rev-vdW-DF2//r2SCAN+rVV10 predicts that the reaction Cl* + Hf(NEtMe)4 → NEtMe* + HfCl(NEtMe)3 (Hf(NEtMe)4 = tetrakis(ethylmethylamido)hafnium) on m-HfO₂(-111) with surface chlorine in both bridging (6.9 nm⁻²) and terminal (2.3 nm⁻²) positions (1.31 nm² supercell) (remark: r2SCAN+rVV10 missed its lab check on barriers; includes the strain of a crowded layer) has an energy barrier with respect to the adsorbed state of 1.54 eV and an energy of the transition state with respect to the separated reactants of 0.81 eV.